Calculated properties

Calculations on Ta₃Se₂ in Aem2 with r2SCAN+rVV10 yield an energy separation ΔE to the next valence band of 0.01 eV.
Calculations on IrPCl₂ in P3m1 with r2SCAN+rVV10 yield an energy separation ΔE to the next valence band of 0.00 eV.
With r2SCAN, we obtain for Cs3V5O14 in P31m an energy separation ΔE to the next valence band of 0.01 eV.
Calculations on K₃Cu₃Nb₂Se₈ in C2/c with r2SCAN+rVV10 yield an energy separation ΔE to the next valence band of 0.00 eV.
Calculations on Zn₄P₆N₁₂Te in I-43m with r2SCAN yield an energy separation ΔE to the next valence band of 0.00 eV.
Calculations on C₁₀H₇Br₃N₂O in P-1 with r2SCAN+rVV10 yield an energy separation ΔE to the next valence band of 0.05 eV.
Calculations on Ca3(PO4)2 in Amm2 with r2SCAN yield an energy separation ΔE to the next valence band of 0.16 eV.
With r2SCAN+rVV10, we obtain for Rb₃NdTm₂Se₆ in C2/m an energy separation ΔE to the next valence band of 0.00 eV.